DFT results

formula; system; theory; strain-induced change in total energy [meV atom⁻¹]; shear component of the stress tensor [GPa]
rhombohedral BiFeO₃; shear strain of +1.8% between the [11̄00] and [112̄0] directions; CHGNet 0.3.0 (machine-learned potential); 0.460; 0.672